Within HSEsol, InAlO3 [#161] (remark: doubtful: it includes the strain energy of another functional's geometry) is found to have a mixing energy relative to In2O3 and Al2O3 in the R-3c structure of 47.49 meV atom⁻¹.